{"formula": "bare (-111) surface of monoclinic HfO2", "case": "surface Hf atom (bonded to 6 O, and to Cl of the adsorbate; 1.3 Å below the adsorbate-free surface's top heavy atom) beside the adsorbed product of the step MoO2Cl2 → MoO2Cl* + Cl*, areal coverage of 0.76 per square nanometer", "xc": "r²SCAN+rVV10", "remark": "the product may have lower forms", "length of the shortest hafnium–oxygen bond [Å]": 2.05, "maximum Hf–O bond length [Å]": 2.18, "Hf–Cl bond length to the adsorbate [Å]": 2.57}